Simulation summary

Within r2SCAN, H diffusing interstitially in TiAl (titanium monoaluminide) (No. 123) (remark: not checked against measurements; run without spin, though r2SCAN would give the crystal moments) is found to have a migration barrier for diffusion within the (001) plane (without zero-point energy) of 0.52 eV and a migration barrier for diffusion within the (001) plane (with zero-point energy) of 0.56 eV.